Li on Ca's site in BaCa2Si3O9 (P-1) (site 2i at 0.27 0.22 0.49, in the growth that favours it most) was studied in r2SCAN with HSE06 band edges (remark: further charges may be stable), where its formation energy E$_f$ of the defect with charge 0 for a Fermi level at the top of the valence band equals 1.66 eV and its formation energy E$_f$ of the defect with charge -1 for a Fermi level at the top of the valence band equals 3.36 eV.
C on N's site next to Cd on Ga's site in wurtzite GaN (P63mc) was studied in r²SCAN, where its metastable trap level E$_t$ − E$_v$ (+3/+2) equals -0.20 eV, its metastable trap level E$_t$ − E$_v$ (+2/+1) equals 0.95 eV, its metastable trap level E$_t$ − E$_v$ (+1/0) equals -0.07 eV and its metastable trap level E$_t$ − E$_v$ (0/-1) equals 0.38 eV.
Within HSE06, Ge-site Fe in BaGe$_4$O$_9$ (barium tetragermanate) (#150) (Wyckoff site 1a, x = 0, y = 0, z = 0) (remark: further charges may be stable) is found to have a trap level E$_t$ − E$_v$ (+1/0) of 1.29 eV, a trap depth E$_c$ − E$_t$ (+1/0) of 3.91 eV, a trap level E$_t$ − E$_v$ (0/-1) of 1.63 eV, a trap depth E$_c$ − E$_t$ (0/-1) of 3.57 eV, a trap level E$_t$ − E$_v$ (-1/-2) of 5.08 eV and a trap depth E$_c$ − E$_t$ (-1/-2) of 0.12 eV.
Within HSE06, a complex of a vacant O site and H in an interstitial position in ferroelectric orthorhombic hafnium(IV) oxide (remark: the atom fills the vacancy) is found to have a metastable trap level E$_t$ − E$_v$ (+2/+1) of 1.08 eV, a metastable trap depth E$_c$ − E$_t$ (+2/+1) of 5.01 eV, a metastable trap level E$_t$ − E$_v$ (+1/0) of 5.27 eV, a metastable trap depth E$_c$ − E$_t$ (+1/0) of 0.81 eV, a metastable trap level E$_t$ − E$_v$ (0/-1) of 4.81 eV and a metastable trap depth E$_c$ − E$_t$ (0/-1) of 1.28 eV.